Simulation summary

We ran rev-vdW-DF2 on the reaction CCN* → C2* + N* on Ir(211) (remark: this method missed its lab check) and found that its activation energy from the adsorbed reactant is 1.49 eV. We ran optB88-vdW//rev-vdW-DF2 on the reaction RuO3* → RuO2* + O* on Ru(0001) precovered with 3.9 C per nm² (1.02 nm² cell) (remark: the same calculation in rev-vdW-DF2 missed its lab check on clean surfaces' barriers; the layer rearranges into a higher form than its reference, and a lower one may exist; an adsorbed state may be short-lived; the search may have missed a lower arrangement of the layer) and found that its activation energy from the adsorbed reactant is 0.11 eV. We ran r²SCAN+rVV10//rev-vdW-DF2 on the decomposition of surface-bound CH3OH to surface-bound CH3O and H on Rh(111) with 6.0 coadsorbed CO per nm² (slab area 1.01 × 10⁻¹⁴ cm² per cell) (remark: the same calculation in rev-vdW-DF2 missed its lab check on clean surfaces' barriers; the slab's lower magnetic state isn't used) and found that its activation energy from the adsorbed reactant is 1.33 eV, its reverse barrier height, E_b,rev, from products at infinite separation on the surface is 1.37 eV and its transition-state energy relative to that on the clean surface, both referenced to the gas phase is -0.01 eV. When CCO(ads) → CO(ads) + C(ads) on Mo(321) is calculated with RPBE//rev-vdW-DF2, the activation energy from the adsorbed reactant is 0.85 eV. We ran optB88-vdW//rev-vdW-DF2 on SiCl3* dissociation to SiCl2* + Cl* on the NiSi(111) surface exposing both Ni and Si (remark: the same calculation in rev-vdW-DF2 missed its lab check) and found that its activation energy from the adsorbed reactant is 0.21 eV. We ran optB88-vdW//rev-vdW-DF2 on the reaction Hf(NH)I* → Hf(NH)* + I* on Hf/N-terminated HfN(100) (remark: the same calculation in rev-vdW-DF2 missed its lab check; the program warned about an electronic state; close to its periodic image, so may depend on the cell's size) and found that its activation energy from the adsorbed reactant is 0.73 eV. We ran RPBE//rev-vdW-DF2 on the reaction Al(CH2CHCH2)(N(CH3)2)2* → Al(CH2CHCH2)(N(CH3)2)* + N(CH3)2* on Al/Co-terminated CoAl(110) (remark: the program warned about an electronic state) and found that its activation energy from the adsorbed reactant is 0.48 eV. When the SiHOH* ⟶ SiOH* + H* dissociation on the mixed Ru/Si-terminated (110) facet of RuSi (CsCl type) is calculated with r²SCAN+rVV10//rev-vdW-DF2 (remark: the same calculation in rev-vdW-DF2 missed its lab check), the activation energy from the adsorbed reactant is 0.67 eV. We ran r²SCAN+rVV10//rev-vdW-DF2 on the formation of CH3C* and an adsorbed hydrogen atom from CH3CH* on silicon-terminated C49-type TiSi2(021) (Miller indices for a < c < b) (remark: the same calculation in rev-vdW-DF2 missed its lab check) and found that its activation energy from the adsorbed reactant is 0.74 eV. When the formation of adsorbed hydrogen and nitrogen atoms from adsorbed NH on silicon-terminated hexagonal MoSi2(10-11) is calculated with optB88-vdW//rev-vdW-DF2 (remark: the same calculation in rev-vdW-DF2 missed its lab check), the activation energy from the adsorbed reactant is 1.42 eV. We ran r²SCAN+rVV10//rev-vdW-DF2 on the reaction Ti(NH2)CpCl3* → TiCp(NH)Cl3* + H* on N/Ti-terminated TiN(100) (remark: the same calculation in rev-vdW-DF2 missed its lab check) and found that its activation energy from the adsorbed reactant is 1.56 eV.